{"formula": "OH-terminated amorphous HfO2 (6.7 OH nm⁻²)", "case": "tetrakis(ethylmethylamido)hafnium adsorbed on a full inhibitor layer of aniline (bound by aniline + OH* → C6H6N* + H2O; 4.2 per nm²), 1.19 nm² supercell", "xc": "r2SCAN+rVV10", "remark": "crowded by its periodic images; one patch of a glass that a learned potential made", "shortest distance from the molecule's H to an inhibitor's H [Å]": 2.18, "height of the precursor's Hf above the undisturbed layer's top heavy atom [Å]": 2.1, "net Bader charge of the adsorbed molecule [e]": 0.00}
{"formula": "bare Ru(0001)", "case": "(2,4-dimethylpentadienyl)(ethylcyclopentadienyl)ruthenium adsorbed on a full inhibitor layer of butanal (bound by butanal → C4H7O* + ½ H2; 3.8 per nm²), 1.57 nm² cell", "xc": "r2SCAN+rVV10", "shortest distance from the molecule's H to an inhibitor's H [Å]": 2.14, "height of the precursor's Ru above the undisturbed layer's top heavy atom [Å]": 2.3, "net Bader charge of the adsorbed molecule [e]": 0.01}